Computed values

crystal & space group & method & electron effective mass [electron masses] \\
\hline
U$_{3}$Cu$_{2}$Se$_{7}$ & P6$_{3}$, hexagonal & r2SCAN meta-GGA & 7.60 \\
PtSiS & Pca2$_{1}$, orthorhombic & r2SCAN meta-GGA & 0.30 \\
VS$_{2}$ & P-6m2, hexagonal & r²SCAN+rVV10 & 1.80 \\
Lu$_{2}$PbTe$_{4}$ & P2/m, monoclinic & r²SCAN+rVV10 & 0.44 \\
Ga$_{4}$MgS$_{7}$ & Pmn2$_{1}$, orthorhombic & r2SCAN meta-GGA & 0.32 \\
Y$_{2}$SmRb$_{3}$Se$_{6}$ & C2/m, monoclinic & r²SCAN+rVV10 & 0.53 \\
SeS & Fddd, orthorhombic & r²SCAN+rVV10 & 0.90 \\
FeGeSbO6 & P42nm & r²SCAN+U & 4.90 \\
NpInTlCl$_{6}$ & P4$_{2}$nm, tetragonal & r²SCAN+rVV10 & 33.00 \\
VHgCl$_{2}$ & P-3m1, trigonal & r²SCAN+U+rVV10 & 0.27 \\
In$_{3}$Cu$_{3}$SiSe$_{8}$ & P-4, tetragonal & r²SCAN+rVV10 & 0.13 \\
Cd$_{3}$LiKO$_{4}$ & Cm, monoclinic & r2SCAN meta-GGA & 0.29 \\